DFT results

calcium monosilicide (Cmcm, No. 63), randomly distributed Ca_Si substitutional defects, concentration 12% on the silicon sublattice, 6.2 per 100 sites overall; PBEsol (remark: many defects may have changed form on relaxing); root-mean-square displacement of the atoms from their lattice sites 0.33 Å; largest principal strain against the perfect crystal at equal volume (in any cell, uncertain by up to 2 points) 2.9 %
α-quartz SiO2(0001) with 9.7 geminal silanols per nm², ordered monolayer of the silanetriol C11H27NO3Si (O-H* + R-Si(OH)3 → O-Si(OH)2R* + H2O, R = 11-aminoundecyl), 4.87 molecules per nm², 1 per cell; r2SCAN+rVV10 on rev-vdW-DF2 geometries (remark: this kind of calculation missed its lab check; such changes were mostly too negative; the silanes aren't cross-linked; includes a rearrangement of the surface); change in work function on coating (the step in the vacuum level, with no band bending) -2.01 eV
a-InGaO (In:Ga = 3:1), O atom (bonded to 2 In and 1 Ga; 2.98 Å from the defect) at interstitial H (charge +1; as a hydroxyl; nearest metals Ga at 2.5 Å, In at 2.5 Å, In at 2.6 Å, In at 2.6 Å and In at 3.1 Å); HSE06 on r2SCAN geometries (remark: such values missed their lab check; a learned potential made the glass); quadrupole coupling C_Q of ¹⁷O 5.73 MHz
amorphous In-Ga-Zn oxide (In:Ga:Zn = 10:1:1), O atom (neighbours Ga at 1.92 Å (which has 4 O), In at 2.10 Å (6 O), In at 2.13 Å (5 O); 2.61 Å from the defect) at interstitial H (charge -1; as H on metal; nearest metals Ga at 1.6 Å, In at 2.9 Å, In at 3.1 Å, Zn at 3.2 Å and In at 3.3 Å); r2SCAN (remark: such values missed their lab check; a learned potential made the glass; the structure isn't a minimum in HSE06; usually not the lowest form at this charge); quadrupole coupling C_Q of ¹⁷O 5.59 MHz; field-gradient asymmetry η 0.10
reaction Ru(C2H5)Cp(CO)2* → RuCp(CO)2* + C2H5* on Ru(0001) precovered with 3.1 C2H5 per nm², slab cell with a surface area of 1.59 nm²; optB88-vdW//rev-vdW-DF2 (remark: the same calculation in rev-vdW-DF2 missed its lab check on clean surfaces' barriers; the barrier may be too high, as the path starts above the reactants' lowest state; any barrier to entering the layer is left out); energy of the transition state relative to the gas-phase reactant -2.03 eV
c-boron nitride, complex of a vacant B site and B-site Be (Va$_{\mathrm{B}}$–Be$_{\mathrm{B}}$), lowest-energy configuration for each charge state; HSE06 (remark: the pair may not be bound; not checked against measurements); relaxation volume (charge -2, Fermi level at the valence band top) 4.8 Å³; relaxation volume (charge -2, Fermi level at the conduction band bottom) 3.7 Å³; slope of the formation energy with tensile biaxial strain in the (001) plane (charge -2, Fermi level at the valence band top, minimum over orientations) -234 meV/%; slope of the formation energy with tensile biaxial strain in the (001) plane (charge -2, Fermi level at the valence band top, maximum over orientations) -137 meV/%; slope of the formation energy with tensile strain under uniaxial stress along [110] (charge -2, Fermi level at the valence band top, minimum over orientations) -159 meV/%; slope of the formation energy with tensile strain under uniaxial stress along [110] (charge -2, Fermi level at the valence band top, maximum over orientations) -52 meV/%
HF + Si(OH)$_{3}$(SiH(SiH$_{3}$)$_{2}$) → SiF(OH)$_{3}$ + SiH$_{2}$(SiH$_{3}$)$_{2}$ (in water), undissociated solutes at 1 mol L⁻¹ in pure water, no explicit solvent molecules; LC-ωPBE-D3(BJ)/SMD//B3LYP-D4 (remark: checked against only a few measurements; the continuum hydrates HF too weakly); Gibbs energy of reaction at 25 °C -138.5 kJ/mol
amorphous indium gallium zinc oxide with an atomic ratio of In:Ga:Zn = 1:1:2, Zn atom (neighbours O at 1.90, 1.99, 2.04 and 2.04 Å; nearest metal Ga at 2.62 Å; 2.44 Å from the defect) at interstitial H (charge +1; as a hydroxyl; nearest metals Zn at 2.4 Å, Zn at 2.6 Å, Zn at 2.8 Å, Ga at 2.9 Å and In at 3.0 Å); r2SCAN ΔSCF (remark: not checked against measurements; a learned potential made the glass; includes a lasting rearrangement of the glass; without the cell's charged background, about 0.2 eV higher per unit of positive charge); core-level Zn 2p binding-energy shift (relative to its element's mean in the defect-free film) 0.37 eV
TaCl$_{4}$F + HF → TaCl$_{3}$F$_{2}$ + HCl TS (protolysis, gas phase), S = 0 pathway; ωB97X-D3(BJ); magnitude of the imaginary frequency 625 cm-1; total Hirshfeld charge on the first reactant's atoms 0.02 e
the reaction Si2H6* → 2 SiH3* on Si-terminated CoSi2(111) precovered with 0.7 iPr-dad per nm², 1.49 nm² cell, iPr-dad: 1,4-diisopropyl-1,4-diazabutadiene; optB88-vdW//rev-vdW-DF2 (remark: the same calculation in rev-vdW-DF2 missed its lab check on clean surfaces' barriers; the clean surface's cell may differ in width); energy of the transition state less that on the clean surface, both relative to the gas -0.11 eV
wurtzite-phase ZnO (10-10), bare prior to replacing O with 2 F (0.7 per square nanometre), recoil ejection of Zn from the surface, Zn pushed directly away from the surface along its normal, 2 Zn-O and 2 Zn-F bonds holding it, 1.36 Å beneath the uppermost atom, 1.34 nm² cell at 0 K; r2SCAN molecular dynamics (remark: not checked against measurements; may be off, as the trajectory didn't conserve energy well; it passes close to another atom; from the kinematics of one elastic head-on hit from behind, so not a sputtering threshold); minimum He ion energy to give the threshold recoil 41.3 eV; minimum Ne ion energy to give the threshold recoil 12.5 eV; minimum Ar ion energy to give the threshold recoil 9.54 eV; minimum Kr ion energy to give the threshold recoil 9.12 eV; minimum Xe ion energy to give the threshold recoil 10.1 eV; minimum electron energy to give the threshold recoil 220 keV
the gas-phase ligand exchange TaH2F3 + BH3 → TaH3F2 + BH2F; collision-limit rate theory on ωB97M-V//ωB97X-D3(BJ) (remark: not checked against measurements; no saddle was found, and the real rate may be far lower; the pair may be trapped as a complex); log10 of an upper bound on the reaction probability per collision (100 °C, high-pressure limit) -1.9; log10 of an upper bound on the reaction probability per collision (200 °C, high-pressure limit) -1.4; log10 of an upper bound on the reaction probability per collision (300 °C, high-pressure limit) -1.1; log10 of an upper bound on the reaction probability per collision (400 °C, high-pressure limit) -0.9